Computed values

orthorhombic GeTe (#62), (101) slab, Ge-terminated, with Ge beneath, from the bulk band edges by r²SCAN+rVV10 -> electron affinity 4.26 eV [observed: GeTe (R3m): electron affinity 4.2 eV (2e+20 carriers per cm³, from Al-Al2O3-GeTe junction, tunnelling)]
KNdGeS4 (P21), (10-1) surface, ending in Nd over S, from the bulk band edges by HSE (remark: 4f levels left out) -> electron affinity 2.40 eV
monoclinic ZnWO4 (zinc tungsten oxide) (#15), (010) slab, terminated by 2 O, with Zn beneath, from the bulk band edges by HSE -> electron affinity 4.03 eV
trigonal Y6ZnGe2S14 (#143), (10-10) slab, terminated by a half-occupied layer of Zn, with 2 S beneath, from the bulk band edges by r²SCAN -> electron affinity 3.32 eV
rhombohedral Cu3VTeS3 (#160), (0001) slab, terminated by 3 Cu, with 3 S beneath, from the bulk band edges by r²SCAN -> electron affinity 4.74 eV
orthorhombic inverse perovskite Sr3SiO, (010) slab, terminated by a half-occupied layer of Sr, with SrSi beneath, from the bulk band edges by HSE -> electron affinity 1.55 eV
rhombohedral PbSb2Te4 (#166), (0001) slab, Te-terminated, with Sb beneath, from the bulk band edges by HSE -> electron affinity 4.27 eV
tetragonal Fe2TeO6 (#136), (100) slab, terminated by 3 O, with Fe2Te beneath, from the bulk band edges by HSE -> electron affinity 5.87 eV
monoclinic Lu2Si2O7 (#14), (011) slab, O-terminated, with Lu, O and O beneath, from the bulk band edges by HSE -> electron affinity 0.84 eV
CaLaFe2O6 (Pmn21), (010) surface, ending in 2 O over Ca, from the bulk band edges by HSE -> electron affinity 4.97 eV
trigonal InAlVF6 (indium aluminum vanadium fluoride) (#149), (2-1-14) slab, F-terminated, with InAlVF4 beneath, from the bulk band edges by HSE -> electron affinity 2.12 eV
Gd2Ge2O7 (C2/m), (010) surface, ending in Gd over 2 O, from the bulk band edges by r²SCAN -> electron affinity 1.09 eV
SrMnO3 (C2221), (001) surface, ending in O over Mn, from the bulk band edges by HSE -> electron affinity 5.32 eV
monoclinic V2S3 (vanadium sulfide) (#11), (10-1) slab, S-terminated, with S and V beneath, from the bulk band edges by HSE -> electron affinity 4.84 eV
Cu3VSeS3 (R3m), (10-11) surface, ending in half a plane of Cu over Se, from the bulk band edges by r²SCAN -> electron affinity 3.40 eV
tetragonal Ag2InBSe4 (#82), (102) slab, Se-terminated, with Ag2InBSe2 beneath, from the bulk band edges by r²SCAN -> electron affinity 4.65 eV